Simulation summary

[PBEsol] monoclinic zinc metastannate in C2/m: atomic volume = 12.8 A^3/atom